A neutral Ir-on-Ge antisite (site 3 of 3) in Ir5Ge7 (I4mm) (36-atom cell, Ge-rich) was studied in PET-MAD-S 1.6 (machine-learned potential), where its E_form equals 2.1 eV.

Within r²SCAN, a neutral Sn-site vacancy (next to 2 S and 4 Te) in monoclinic HfSnS2Te2 (Cm, no. 8) (36-atom cell, from the pure elements) is found to have an E_form of 1.7 eV.

Within LDA, a neutral Au antisite on the Cr site in cubic AuInCr4S8 (F-43m, no. 216) (28-atom cell, from the pure elements) (remark: doubtful: it includes the strain energy of another functional's geometry) is found to have an E_form of 1.9 eV.

Within r²SCAN+SOC, a neutral Ge-site vacancy in hexagonal BaPd2Ge (P63/mmc, no. 194) (32-atom cell, from the pure elements) (remark: doubtful: it includes the strain energy of another functional's geometry) is found to have an E_form of 2.3 eV.

Within r²SCAN, a neutral Sr vacancy (site 1 of 2) in Sr3TaTi2O9 (P-3m1) (30-atom cell, from the pure elements) is found to have an E_form of 3.8 eV.

A neutral Pb vacancy in PbHfO3 (R3m) (35-atom cell, from the pure elements) was studied in r²SCAN, where its E_form equals 5.2 eV.

A neutral Ge-site vacancy (site 1 of 3) in tetragonal Sr2MgPd3Ge4 (P-4m2, no. 115) (30-atom cell, from the pure elements) was studied in MACE-MPA-0 (machine-learned potential), where its E_form equals 1.1 eV.

Within WC, a neutral Ga-site vacancy (site 2 of 5) in trigonal Ga5AlP2As4 (P3m1, no. 156) (36-atom cell, from the pure elements) (remark: doubtful: it includes the strain energy of another functional's geometry) is found to have an E_form of 3.9 eV.

A neutral Sn-on-Ti antisite in HfTiSnS6 (P3m1) (36-atom cell, from the pure elements) was studied in r²SCAN+D3(BJ), where its E_form equals 3.2 eV.

Within GGA-PBEsol, a neutral native O interstitial in cubic Hf4O (Pm-3m, no. 221) (40-atom cell, Hf-rich) is found to have an E_form of 0.4 eV.

A neutral Mg-site vacancy in tetragonal Mg2Pd9In (P4/mmm, no. 123) (24-atom cell, from the pure elements) was studied in r²SCAN-L (remark: doubtful: it includes the strain energy of another functional's geometry), where its E_form equals 3.0 eV.

Within r²SCAN, a neutral Mg antisite on the Cu site (site 1 of 2) in hexagonal MgCu6Al (P-6m2, no. 187) (24-atom cell, from the pure elements) is found to have an E_form of 0.6 eV.

Within r²SCAN, a neutral Co-on-Si antisite in Co7Ge2Si2 (P-6m2) (33-atom cell, from the pure elements) is found to have an E_form of 1.3 eV.

A neutral Co-site vacancy in cubic HfVCo4 (F-43m, no. 216) (24-atom cell, from the pure elements) was studied in SevenNet-0 (machine-learned potential), where its E_form equals 1.2 eV.

Within PET-OMAD-S (machine-learned potential), a neutral Mo-site vacancy in tetragonal TaW2Mo (P4mm, no. 99) (32-atom cell, from the pure elements) is found to have an E_form of 3.4 eV.

A neutral As interstitial in In4Ga2PAs5 (P1) (36-atom cell, from the pure elements) was studied in r²SCAN+D3(BJ), where its E_form equals 2.9 eV.